The (112) surface of Rh2TiSn [I4/mmm] was studied in DFT (PBEsol), where its γ_surf equals 1.6 J m-2. Within DFT (r2SCAN), Pb₂Nb₄Ta₁₉ [P4/mmm] is found to have a density ρ of 14.79 g/cm³, a decomposition energy ΔEd (compound minus competing phases) of 33 meV/atom, an E_coh of 7.28 eV/atom and a DOS at EF of 1.17 per eV per atom. ScHf3Pt4Ge4 [P-43m] was studied in DFT (LDA), where its density ρ equals 12.28 g/cm³, its decomposition energy ΔEd (compound minus competing phases) equals 41 meV/atom and its DOS at EF equals 0.49 per eV per atom. Within DD-r²SCANH with spin-orbit coupling, VAgF₆ [C2/m] is found to have an offset of the lowest direct gap above the band gap computed with DD-r²SCANH of 0.00 eV. Within r²SCAN+rVV10, a neutral Te vacancy in Zn5Te4Se [P3m1] is found to have a change in total supercell magnetisation on introducing a vacancy of 0.00 Bohr magnetons. Within DFT (r2SCAN), YFeSi [P4/nmm] is found to have a density ρ of 5.20 g/cm³, a decomposition energy ΔEd (compound minus competing phases) of 53 meV/atom and a DOS at EF of 0.34 per eV per atom. Within DFT (r2SCAN), AlNiPt₂ [I4/mmm] is found to have an atomic volume of 14 Å3/atom. Rb7CuPu8Cl48 [P3] was studied in r²SCAN+U (remark: the magnetic order is undecided), where its net magnetization equals 0.0 Bohr magnetons per atom. As measured, KTa0.5Nb0.5O3 (alloy) has a band gap of 3.6 eV. ordered KTa₀.₅Nb₀.₅O₃ [Cm] was studied in hybrid DFT (HSE06), where its computed direct band gap equals 3.81 eV and its computed Eg^SOC equals 3.51 eV. ZrO2 [P42/nmc] was studied in PBE0, where its net magnetization equals 0.0 Bohr magnetons per atom. A (010) slab of CdNa₈Sb₂O₁₀ [P1̄] was studied in DFT (r2SCAN), where its γ_surf equals 0.5 J m-2. PdHf₂C [Cmcm] was studied in DFT (PBEsol), where its formation energy equals -0.8 eV/atom.